Formula	Symmetry	Case	Theory	Result
tetragonal SrPtZn2Si	I4mm	-	GGA-PBEsol	in-plane ρλ product 17.83 10⁻¹⁶ Ω m²; bulk resistivity × MFP, c direction 13.15 10⁻¹⁶ Ω m²; Poisson's ratio ν_H in the Hill approximation 0.321; isotropic aggregate V_P 4.154 km s⁻¹; transverse sound velocity v_t of the polycrystalline aggregate 2.134 km s⁻¹; elastic-constant Debye temperature T_D 267.4 K
tetragonal TiTaMoRu	P4mm	-	r²SCAN	in-plane ρλ product 7.783 10⁻¹⁶ Ω m²; bulk resistivity × MFP, c direction 10.60 10⁻¹⁶ Ω m²
tetragonal LaY2In	P4/mmm	-	r²SCAN	in-plane ρλ product 14.24 10⁻¹⁶ Ω m²; bulk resistivity × MFP, c direction 19.12 10⁻¹⁶ Ω m²
tetragonal LaIrSb	I41md	-	GGA-PBEsol	in-plane ρλ product 23.43 10⁻¹⁶ Ω m²; bulk resistivity × MFP, c direction 41.48 10⁻¹⁶ Ω m²; Poisson's ratio ν_H in the Hill approximation 0.365; isotropic aggregate V_P 3.885 km s⁻¹; transverse sound velocity v_t of the polycrystalline aggregate 1.790 km s⁻¹; elastic-constant Debye temperature T_D 206.8 K
rhombohedral La2CCl	R-3m	-	BEEF-vdW	in-plane ρλ product 15.80 10⁻¹⁶ Ω m²; bulk resistivity × MFP, c direction 89.22 10⁻¹⁶ Ω m²
tetragonal ScPd2Au	P4/mmm	-	BEEF-vdW	in-plane ρλ product 40.77 10⁻¹⁶ Ω m²; bulk resistivity × MFP, c direction 32.98 10⁻¹⁶ Ω m²
trigonal LaPt2AgSi2	P-3m1	-	GGA-PBEsol	in-plane ρλ product 8.956 10⁻¹⁶ Ω m²; bulk resistivity × MFP, c direction 21.70 10⁻¹⁶ Ω m²; Poisson's ratio ν_H in the Hill approximation 0.360; isotropic aggregate V_P 4.278 km s⁻¹; transverse sound velocity v_t of the polycrystalline aggregate 2.000 km s⁻¹; elastic-constant Debye temperature T_D 254.8 K
hexagonal VCu2	P6/mmm	-	r²SCAN	in-plane ρλ product 36.73 10⁻¹⁶ Ω m²; bulk resistivity × MFP, c direction 8.118 10⁻¹⁶ Ω m²
tetragonal NbRh2Cu	P4/mmm	-	r²SCAN	in-plane ρλ product 21.36 10⁻¹⁶ Ω m²; bulk resistivity × MFP, c direction 25.07 10⁻¹⁶ Ω m²
rhombohedral SrMgInZn	R3m	keeping the SrMgAgZn lattice	GGA-PBEsol	in-plane ρλ product 13.84 10⁻¹⁶ Ω m²; bulk resistivity × MFP, c direction 17.91 10⁻¹⁶ Ω m²
trigonal ScHfN	P3m1	-	optB88-vdW	in-plane ρλ product 13.81 10⁻¹⁶ Ω m²; bulk resistivity × MFP, c direction 21.39 10⁻¹⁶ Ω m²
hexagonal close-packed Lu	-	-	GGA-PBEsol	in-plane ρλ product 13.59 10⁻¹⁶ Ω m²; bulk resistivity × MFP, c direction 5.793 10⁻¹⁶ Ω m²
tetragonal MgPd2Ga	P4/mmm	-	GGA-PBEsol	in-plane ρλ product 7.920 10⁻¹⁶ Ω m²; bulk resistivity × MFP, c direction 9.207 10⁻¹⁶ Ω m²; Poisson's ratio ν_H in the Hill approximation 0.378
trigonal Si2CGe	P3m1	(0001) biaxial strain, ε_∥ = +2.4%, ε_⊥ = 0	GGA-PBEsol	in-plane ρλ product 19.41 10⁻¹⁶ Ω m²; E(ε) − E(0) 11.49 meV/atom; average in-plane stress (tensile positive) 5.038 GPa
fluorite-type CoSi2	Fm-3m	-1% biaxial strain in the (001) plane	r²SCAN	in-plane ρλ product 9.442 10⁻¹⁶ Ω m²; bulk resistivity × MFP, c direction 9.036 10⁻¹⁶ Ω m²; E(ε) − E(0) 1.738 meV/atom; average in-plane stress (tensile positive) -2.317 GPa
V3Sn	P4/mmm	-	r²SCAN	in-plane ρλ product 13.40 10⁻¹⁶ Ω m²; bulk resistivity × MFP, c direction 14.41 10⁻¹⁶ Ω m²